DFT results

Task: estimate the GGA-PBE result for a 2D sheet of V$_{2}$SnPtS$_{4}$Se$_{4}$.
Answer: calculated band gap E$_{g}$ 0.00 eV

Q: What does MACE-MPA-0 (machine-learned potential) give for HfSn$_{3}$O$_{8}$ [P2/m, No. 10]?
A: The enthalpy of formation is -2.29 eV/atom.